With DD-PBE0, we obtain for substitutional F on the O site in amorphous Ga-Zn-O (Ga:Zn = 5:1) (O site, d(Ga–O) = 1.81, 1.92 Å and d(Zn–O) = 2.02 Å in the defect-free cell) (remark: a learned potential made the glass; not checked against measurements; one site in one model; the ion has left its site, so it's more like an interstitial near a neutral vacancy) an Ec − ε(−1/+1) of 0.08 eV. With r²SCAN, we obtain for interstitial H in amorphous In-Sn-O with an In/Sn atomic ratio of 5/1 (155-atom supercell, sample 6) (remark: a learned potential made the glass; not checked against measurements; the RPA puts such levels lower in energy; the trap may ionise in a larger cell) a +1/-1 transition level depth below the conduction band edge, from the global-minimum site of each charge state of -1.38 eV. With HSE06 (relaxed in HSE06), we obtain for interstitial molecular O2 in amorphous indium zinc oxide (In:Zn = 1:1) (at a void-side site where it stays a triplet O2 at charge 0, held by an O–In bond of 2.58 Å and an O–Zn bond of 2.19 Å) (remark: a learned potential made the glass; not checked against measurements, and a related check on crystals missed; one site in one model; includes a lasting rearrangement of the glass) an Ec − ε(−2/−1) of 0.05 eV. With dielectric-dependent range-separated hybrid r²SCAN, we obtain for freestanding monolayer h-BN with Fe substituted at the N site (remark: the conduction band edge is a weakly bound state; such values missed their lab check) an Ec − ε(+1/+2) of 7.76 eV, an Ec − ε(0/+1) of 4.65 eV and an Ec − ε(−1/0) of 1.90 eV. Calculations on Ta on Zr's site in monoclinic ZrO2 (space group P21/c) with HSE06 (remark: spin-orbit coupling matters here, and is left out; less sure for a partly filled d or f shell; a lower state may be missing; the host's gap may be too narrow; this method missed its lab check) yield an Ec − ε(−1/0) of 0.28 eV. Calculations on a single F-for-O substitution in an amorphous oxide with cation composition In:Ga:Zn = 2:2:1 (O site, d(O–In) = 2.10, 2.11, 2.16, 2.65 Å in the pristine structure) with HISS (remark: a learned potential made the glass; not checked against measurements; one site in one model; one of its charges may have a lower form; includes a lasting rearrangement of the glass) yield an Ec − ε(−1/+1) of -0.16 eV. Calculations on H_i defect in amorphous In-W-Zn oxide, cation ratio In:W:Zn = 3:1:2 (averaged over sites) with DD-PBE0 (remark: a learned potential made the glass; not checked against measurements; single trapped electrons weren't searched, and may be lower in hybrids) yield an Ec − ε(−1/+1) of 0.30 eV, a depth of the ε(+1/-1) transition level below the CBM, after any downhill hop at each charge of 0.31 eV and an energy below the CB edge at which the +1 and -1 charge states have equal formation energies (only the hydride counted for -1) of -0.01 eV. Calculations on interstitial O in amorphous InGaZnO4 (cooled at 3 K/ps) (at a site where it rests at charge 0 as a peroxide ion, with O bonded to In at 2.19 Å, In at 2.22 Å, Zn at 2.26 Å, and O bonded to Ga at 2.10 Å, Zn at 2.11 Å) with HSE06 (remark: a learned potential made the glass; not checked against measurements, and a related check on crystals missed; the RPA puts such levels lower in energy; one site in one model) yield an Ec − ε(−2/0) of 1.20 eV. Calculations on interstitial O in amorphous In-Zn-O with an In/Zn atomic ratio of 1/2 (at a site where it rests at charge 0 as a peroxide ion, with O bonded to Zn at 1.97 Å, Zn at 2.08 Å, and O bonded to In at 2.13 Å, In at 2.23 Å, Zn at 2.42 Å) with r²SCAN (remark: a learned potential made the glass; not checked against measurements, and a related check on crystals missed; the RPA puts such levels lower in energy; one site in one model; includes a lasting rearrangement of the glass) yield an Ec − ε(−2/0) of 0.43 eV. Calculations on interstitial O in amorphous In-Zn-O with an In/Zn atomic ratio of 5/1 (where at net charge 0 the defect is a peroxide dumbbell, its two O ends bound to In at 2.12/2.19 Å and 2.18/2.42 Å respectively) with HISS (remark: a learned potential made the glass; not checked against measurements, and a related check on crystals missed; a single hole may be bound too weakly; one site in one model) yield an Ec − ε(−2/−1) of 1.54 eV and an ε(−2/−1) − Ev of 1.33 eV. With DD-RSH-CAM, we obtain for titanium in an interstitial position in α-AlF3 (space group R-3c, no. 167) (remark: a lower state may be missing; less sure for a partly filled d or f shell; a charge may not be stable; the host's gap may be too wide; this method missed its lab check) an Ec − ε(−3/−2) of 0.16 eV. Calculations on ruthenium at the titanium position in O6Pb2TiZr (space group R3m, no. 160) with HSE06 (remark: less sure for a partly filled d or f shell; a charge may not be stable; the carriers may be the host's own; the host's gap is unsure) yield an Ec − ε(−4/−2) of 0.04 eV. With HISS, we obtain for substitutional Cl on the O site in amorphous In-Ga-O (In:Ga = 3:1) (O site, d(O–In) = 2.15, 2.16, 2.17, 2.21 Å in the pristine structure) (remark: a learned potential made the glass; not checked against measurements; one site in one model; one of its charges may have a lower form; includes a lasting rearrangement of the glass) an Ec − ε(−1/+1) of -0.93 eV. With r²SCAN, we obtain for interstitial H in amorphous In-Hf-O with an In/Hf atomic ratio of 5/1 (sample-averaged) (remark: a learned potential made the glass; not checked against measurements; the RPA puts such levels lower in energy; some of its traps are shallow in r2SCAN, and may ionise in a larger cell) a +1/-1 transition level depth below the conduction band edge, from the global-minimum site of each charge state of -0.76 eV. Calculations on interstitial H in amorphous Sn-Zn-O with an Sn/Zn atomic ratio of 1/1 (averaged over sites) with HSE06 (relaxed in HSE06) (remark: a learned potential made the glass; not checked against measurements; the RPA puts such levels lower in energy) yield an energy below the CB edge at which the +1 and -1 charge states have equal formation energies (only the hydride counted for -1) of -1.04 eV. With HSE06, we obtain for Er on W's site in 2H-WSe2 (space group P63/mmc) (remark: a charge may not be stable; not checked against measurements; 4f levels left out) an Ec − ε(−3/−2) of 0.09 eV.